Within PBE (216 sites), the NV⁻ center in diamond with two Ge atoms at side sites under (−2, +2, +2)% strain is found to have a zero-field splitting parameter D of 2623 MHz and an anisotropic hyperfine constant b of ¹³C at C1 of 24.0 MHz.
Within PBE (216 sites), VV⁰ in 3C-SiC with back Sn at (−2, +0.2, −2)% strain is found to have a zero-field splitting parameter D of 1023 MHz, a transverse zero-field splitting E of 31.3 MHz, an isotropic ¹³C HFCC at C1 of 90.6 MHz and an anisotropic hyperfine constant b of ¹³C at C1 of 18.4 MHz.